crystal, system, functional, remark, result
an isolated pair of neutral Mg and Mo atoms, "lowest electronic state found, head-on collision, by centre-of-mass energy", scalar-relativistic r2SCAN, not checked against measurements, closest-approach distance at 1000 eV 0.501 Å; closest-approach distance at 3000 eV 0.3298 Å
"Fe–In pair (neutral atoms, isolated)", "lowest state found, head-on (180° c.m. scattering), c.m. energies", scalar-relativistic PBE0, not checked against measurements, closest-approach distance at 1 eV 2.002 Å; closest-approach distance at 3 eV 1.868 Å; closest-approach distance at 10 eV 1.633 Å; closest-approach distance at 30 eV 1.383 Å; closest-approach distance at 100 eV 1.098 Å; closest-approach distance at 300 eV 0.842 Å
"Zn–Ba pair (neutral atoms, isolated)", "lowest state found, head-on (180° c.m. scattering), c.m. energies", scalar-relativistic Hartree-Fock, not checked against measurements, closest-approach distance at 1000 eV 0.652 Å; closest-approach distance at 3000 eV 0.4636 Å
"Ga–Hf pair (neutral atoms, isolated)", "lowest state found, head-on (180° c.m. scattering), c.m. energies", scalar-relativistic Hartree-Fock, not checked against measurements, closest-approach distance at 300 eV 0.878 Å; closest-approach distance at 1000 eV 0.657 Å; closest-approach distance at 3000 eV 0.4809 Å
an isolated pair of neutral F and Hf atoms, "lowest electronic state found, head-on collision, by centre-of-mass energy", scalar-relativistic LDA, "not checked against measurements; lacks spin-orbit coupling, which matters here", closest-approach distance at 1 eV 1.350 Å; closest-approach distance at 3 eV 1.318 Å; closest-approach distance at 10 eV 1.233 Å; closest-approach distance at 30 eV 1.091 Å; closest-approach distance at 100 eV 0.881 Å
"H–Ni pair (neutral atoms, isolated)", "lowest state found, head-on (180° c.m. scattering), c.m. energies", scalar-relativistic Hartree-Fock, not checked against measurements, closest-approach distance at 1000 eV 0.1568 Å; closest-approach distance at 3000 eV 0.0782 Å
"Pd–Pd pair (neutral atoms, isolated)", "lowest state found, head-on (180° c.m. scattering), c.m. energies", scalar-relativistic Hartree-Fock, not checked against measurements, closest-approach distance at 1 eV 2.182 Å; closest-approach distance at 3 eV 1.986 Å; closest-approach distance at 10 eV 1.719 Å; closest-approach distance at 30 eV 1.458 Å; closest-approach distance at 100 eV 1.172 Å; closest-approach distance at 300 eV 0.927 Å
"Y–I pair (neutral atoms, isolated)", "lowest state found, head-on (180° c.m. scattering), c.m. energies", scalar-relativistic Hartree-Fock, not checked against measurements, closest-approach distance at 1000 eV 0.707 Å; closest-approach distance at 3000 eV 0.499 Å
"Y–Tl pair (neutral atoms, isolated)", "lowest state found, head-on (180° c.m. scattering), c.m. energies", scalar-relativistic Hartree-Fock, not checked against measurements, closest-approach distance at 300 eV 0.985 Å; closest-approach distance at 1000 eV 0.734 Å; closest-approach distance at 3000 eV 0.532 Å
an isolated pair of neutral Br and Xe atoms, "lowest electronic state found, head-on collision, by centre-of-mass energy", scalar-relativistic ωB97M-V, not checked against measurements, closest-approach distance at 1 eV 2.489 Å; closest-approach distance at 3 eV 2.226 Å; closest-approach distance at 10 eV 1.897 Å; closest-approach distance at 30 eV 1.576 Å; closest-approach distance at 100 eV 1.238 Å; closest-approach distance at 300 eV 0.947 Å
"Kr–Ir pair (neutral atoms, isolated)", "lowest state found, head-on (180° c.m. scattering), c.m. energies", scalar-relativistic LDA, not checked against measurements, closest-approach distance at 300 eV 0.938 Å; closest-approach distance at 1000 eV 0.695 Å; closest-approach distance at 3000 eV 0.512 Å
"Ar–Tl pair (neutral atoms, isolated)", "lowest state found, head-on (180° c.m. scattering), c.m. energies", scalar-relativistic ωB97M-V, "not checked against measurements; lacks spin-orbit coupling, which matters here", closest-approach distance at 1 eV 2.446 Å; closest-approach distance at 3 eV 2.134 Å; closest-approach distance at 10 eV 1.782 Å; closest-approach distance at 30 eV 1.467 Å; closest-approach distance at 100 eV 1.139 Å
"Mo–Tc pair (neutral atoms, isolated)", "lowest state found, head-on (180° c.m. scattering), c.m. energies", scalar-relativistic Hartree-Fock, not checked against measurements, closest-approach distance at 10 eV 1.611 Å; closest-approach distance at 30 eV 1.364 Å; closest-approach distance at 100 eV 1.119 Å; closest-approach distance at 300 eV 0.906 Å; closest-approach distance at 1000 eV 0.676 Å; closest-approach distance at 3000 eV 0.4788 Å
an isolated pair of neutral Zr and Re atoms, "lowest electronic state found, head-on collision, by centre-of-mass energy", scalar-relativistic PBE0, "not checked against measurements; lacks spin-orbit coupling, which matters here", closest-approach distance at 1 eV 1.697 Å; closest-approach distance at 3 eV 1.641 Å; closest-approach distance at 10 eV 1.525 Å; closest-approach distance at 30 eV 1.369 Å; closest-approach distance at 100 eV 1.153 Å
an isolated pair of neutral Sc and Rh atoms, "lowest electronic state found, head-on collision, by centre-of-mass energy", scalar-relativistic PBE0, not checked against measurements, closest-approach distance at 1 eV 1.535 Å; closest-approach distance at 3 eV 1.489 Å; closest-approach distance at 10 eV 1.382 Å; closest-approach distance at 30 eV 1.225 Å; closest-approach distance at 100 eV 1.006 Å; closest-approach distance at 300 eV 0.800 Å
"Kr–In pair (neutral atoms, isolated)", "lowest state found, head-on (180° c.m. scattering), c.m. energies", scalar-relativistic PBE0, not checked against measurements, closest-approach distance at 1 eV 2.506 Å; closest-approach distance at 3 eV 2.179 Å; closest-approach distance at 10 eV 1.822 Å; closest-approach distance at 30 eV 1.507 Å; closest-approach distance at 100 eV 1.181 Å; closest-approach distance at 300 eV 0.923 Å